Computed values

Ga8Te2Se3S3 in Cm
functional: r²SCAN+D3(BJ)
mean distance from the Ga site to its 4 nearest neighbours: 2.455 Å

ZnCdGa4Se8 in C2
functional: r2SCAN
mean distance from the Ga site to its 4 nearest neighbours: 2.424 Å